Compound  Case  Functional  Remark  Result
As dangling bond (backed by one As, one Ga and one In) with added Cl near the interface of Al2O3 on As-terminated In0.5Ga0.5As(001)  in the In0.5Ga0.5As layer, 1.3 Å from its lower arsenic-terminated (001) boundary with Al2O3 (interface 2)  HSE06  one site in one model; a metastable level; a lower structure may be missing; the passivant also bonds to other atoms; a nearby site is lower; a lower state of another sort isn't counted; the carrier is trapped on other atoms nearby; this method missed its lab check  transition level above valence band of In0.5Ga0.5As (+1/0) 0.07 eV
gallium vacancy in the vicinity of the interface between a pseudomorphic In0.5Ga0.5As layer and InP(001)  8.1 Å from the interface 1 plane, in In0.5Ga0.5As, coordinated to 4 As  TASK  one site in one model; a metastable level in HSE06; the same calculation in HSE06 missed its lab check  transition level above valence band of In0.5Ga0.5As (-2/-3) 0.51 eV